Simulation summary

Formula & Space group & System & Functional & Remark & Result \\
\hline
T′-La₂O₄Pd & I4/mmm & - & DFT (r2SCAN) & doubtful & density of states within about 0.2 eV of the Fermi energy 0.257 states/eV per atom \\
β-Mo₂N & - & +1% uniaxial strain along [001] & DFT (LDA) & - & density of states within about 0.2 eV of the Fermi energy 0.662 states/eV per atom; E(ε) − E(0) 1.074 meV/atom; axial stress under uniaxial loading (tensile positive) 3.208 GPa \\
S₄WZr & P6̄m2 & - & PBE+D3(BJ) & doubtful & density of states within about 0.2 eV of the Fermi energy 0.193 states/eV per atom \\
Fe2Co7Pd & P3m1 & - & DFT (PBE) & - & density of states within about 0.2 eV of the Fermi energy 1.057 states/eV per atom; near-EF spin polarization -66.47 %; largest on-site spin moment 2.460 μ_B \\
AuNi₂Sn & Cmcm & +2.4% biaxial strain in the (001) plane, other dimensions held & DFT (PBEsol) & - & density of states within about 0.2 eV of the Fermi energy 0.575 states/eV per atom; direction-averaged in-plane stress σip (positive for tension) 7.498 GPa \\
HfMoN2 & P-3m1 & -2% biaxial strain in the (10-10) plane & PW91 & - & density of states within about 0.2 eV of the Fermi energy 0.303 states/eV per atom \\
CoRu & P4/mmm & - & LDA (VWN) & - & density of states within about 0.2 eV of the Fermi energy 1.456 states/eV per atom; average electron speed at the Fermi level 3.926 10⁵ m/s; largest on-site spin moment 0.000 μ_B \\
Au & - & - & DFT (PBE) & - & density of states within about 0.2 eV of the Fermi energy 0.291 states/eV per atom; average electron speed at the Fermi level 13.31 10⁵ m/s \\
AuAg2Pb2 & Aea2 & on the lattice of AuAg2In2 & DFT (PBE) & doubtful & density of states within about 0.2 eV of the Fermi energy 0.316 states/eV per atom \\
CGeSi₃ & Cm & +2% biaxial strain in the (001) plane & GFN1-xTB (tight binding) & - & density of states within about 0.2 eV of the Fermi energy 0.049 states/eV per atom \\
Co₂Ni₂Pt & R3m & -1.2% biaxial strain in the (0001) plane & DFT (PBEsol) & - & density of states within about 0.2 eV of the Fermi energy 1.147 states/eV per atom; near-EF spin polarization -72.06 %; largest on-site spin moment 1.743 μ_B; direction-averaged in-plane stress σip (positive for tension) -6.921 GPa \\
B₂CoNi & P4/mmm & - & DFT (LDA) & - & density of states within about 0.2 eV of the Fermi energy 0.615 states/eV per atom; average electron speed at the Fermi level 3.122 10⁵ m/s; near-EF spin polarization 8.65 %; largest on-site spin moment 0.398 μ_B \\
B₂CoFe₂Ni & Fmm2 & +2.25% biaxial strain in the (001) plane & WC & - & density of states within about 0.2 eV of the Fermi energy 1.046 states/eV per atom; near-EF spin polarization -34.62 %; largest on-site spin moment 1.567 μ_B \\
ordered Sn₀.₅Ge₀.₂Si₀.₃ & R3m & +1.5% uniaxial strain along [0001] & PBEsol+SOC & - & density of states within about 0.2 eV of the Fermi energy 0.118 states/eV per atom \\
B₄MgTi & Pmmm & - & DFT (PBEsol) & - & density of states within about 0.2 eV of the Fermi energy 0.306 states/eV per atom \\
CaAu2Si2 & I4/mmm & at 6 GPa & DFT (r2SCAN) & - & density of states within about 0.2 eV of the Fermi energy 0.239 states/eV per atom \\
Ba2MnVO6 & Pmm2 & - & DFT (r2SCAN) & - & density of states within about 0.2 eV of the Fermi energy 0.058 states/eV per atom; near-EF spin polarization 100 %; largest on-site spin moment 3.312 μ_B \\
B₄Fe₃Ni & Pm & +1.6% biaxial strain in the (010) plane & optB88-vdW & - & density of states within about 0.2 eV of the Fermi energy 0.580 states/eV per atom; near-EF spin polarization -57.77 %; largest on-site spin moment 1.053 μ_B \\
LuYIn4Ga2 & Pmm2 & +3% biaxial strain in the (001) plane, other dimensions held & DFT (PBE) & - & density of states within about 0.2 eV of the Fermi energy 0.415 states/eV per atom \\
ordered Ta₀.₅Nb₀.₅Ga₃ & P4/mmm & +3% biaxial strain in the (001) plane, other dimensions held & DFT (r2SCAN) & - & density of states within about 0.2 eV of the Fermi energy 0.153 states/eV per atom; E(ε) − E(0) 28.30 meV/atom; direction-averaged in-plane stress σip (positive for tension) 9.296 GPa \\
As₂GaPSb₂ & Imm2 & on the lattice of In2GaPAs2 & PBE+D3(BJ) & - & density of states within about 0.2 eV of the Fermi energy 0.454 states/eV per atom \\
Ni3Al4 & C2/m & +2.4% biaxial strain in the (100) plane, other dimensions held & DFT (PBEsol) & - & density of states within about 0.2 eV of the Fermi energy 0.507 states/eV per atom; E(ε) − E(0) 12.01 meV/atom; direction-averaged in-plane stress σip (positive for tension) 5.613 GPa \\
β-MnO₂ & - & - & DFT (PBEsol) & not the ground state; doubtful & density of states within about 0.2 eV of the Fermi energy 0.210 states/eV per atom; near-EF spin polarization 34.56 % \\
In₂NSb & P4̄m2 & - & DFT (PBEsol) & - & density of states within about 0.2 eV of the Fermi energy 0.407 states/eV per atom; average electron speed at the Fermi level 5.347 10⁵ m/s; C11 34.28 GPa; C12 104.0 GPa; C13 67.43 GPa; C33 75.10 GPa \\
Hf4VC5 & R-3m & - & DFT (PBEsol) & - & density of states within about 0.2 eV of the Fermi energy 0.288 states/eV per atom \\
PdTeSe & P3m1 & +1% biaxial strain in the (11-20) plane & PBE+D3(BJ) & - & density of states within about 0.2 eV of the Fermi energy 0.484 states/eV per atom; E(ε) − E(0) 1.083 meV/atom; direction-averaged in-plane stress σip (positive for tension) 0.974 GPa \\
FeRuTi₂ & P4/mmm & - & DFT (LDA) & doubtful & density of states within about 0.2 eV of the Fermi energy 0.343 states/eV per atom \\
ordered W₀.₅Mo₀.₅SiC₂ & P3m1 & +1% biaxial strain in the (0001) plane & LAK & - & density of states within about 0.2 eV of the Fermi energy 0.363 states/eV per atom \\
Ag₂Li & P6̄2m & -1.2% uniaxial strain along [1-100] & RPBE & doubtful: the k-mesh, or the interpolation on it, may be too coarse & density of states within about 0.2 eV of the Fermi energy 0.253 states/eV per atom \\
ordered Hf₀.₅Zr₀.₅N & P6̄m2 & -2% biaxial strain in the (0001) plane & DFT (PBEsol) & - & density of states within about 0.2 eV of the Fermi energy 0.276 states/eV per atom; E(ε) − E(0) 18.43 meV/atom; direction-averaged in-plane stress σip (positive for tension) -12.91 GPa \\
hexagonal CW & - & -3% biaxial strain in the (0001) plane, other dimensions held & DFT (PBE) & - & density of states within about 0.2 eV of the Fermi energy 0.128 states/eV per atom; E(ε) − E(0) 60.25 meV/atom; direction-averaged in-plane stress σip (positive for tension) -32.57 GPa \\
ordered Hf₀.₈Ti₀.₂N & R3̄m & - & DFT (PBEsol) & - & density of states within about 0.2 eV of the Fermi energy 0.324 states/eV per atom \\